Simulation summary

Compound	Space group	Method	Result
Tb3Al	Pm-3m	r2SCAN	PDOS(EF) of terbium 5d orbitals per eV per atom of Tb 1.12; PDOS(EF) of aluminum 3p orbitals per eV per atom of Al 0.21
Rh5Pt3	P4/mmm	r2SCAN	average interband ε₂ between 800 and 2500 nm 72